Calculated properties

formula  space group  case  expt.  functional  remark  result
zinc-blende cadmium(II) sulfide  -  +1.5% shear strain between [110] and [001]  -  r2SCAN  -  strain-induced change in total energy 0.459 meV/atom; shearing stress (τ) 0.387 GPa
cinnabar cadmium(II) telluride  P3121  -  CdTe (phase not stated): band gap 1.44 eV (300 K, direct; zincblende and wurtzite not distinguished)  B1WC  -  calculated E_gap 0.99 eV
MgSc2In  Pmmm  -  -  PBEsol  doubtful  Fermi-surface average of vF 2.330 10⁵ m/s
SnPb2CaTe4  P2/m  +2.4% uniaxial strain along [001], other dimensions held  -  PET-OMat-S (machine-learned potential)  -  strain-induced change in total energy 3.852 meV/atom; uniaxial stress (tension positive) 1.453 GPa